Computed values

KSr2InBr6 (space group R3) by CAM-B3LYP → calculated largest gap near E_F 7.174 eV, calculated energy gap between occupied and unoccupied states 7.174 eV
ZnSiO3 (space group R3m) by GW (G₀W₀@r²SCAN) → calculated largest gap near E_F 4.439 eV, calculated energy gap between occupied and unoccupied states 4.439 eV